compound; system; method; Pt-Cl distance (new bond in the first product) [Å]; Pt-Cl Mayer bond order (new bond in the first product); Hirshfeld charge on the Pt in the first product [e]; Al-C distance (new bond in the second product) [Å]; Al-C Mayer bond order (new bond in the second product); Hirshfeld charge on the Al in the second product [e]
gas-phase ligand exchange Pt(CH3)2(cod) + AlCl3 → Pt(CH3)(cod)Cl + Al(CH3)Cl2; cod: 1,5-cyclooctadiene; ωB97X-D3(BJ); 2.31; 0.78; 0.39; 1.93; 1.13; 0.56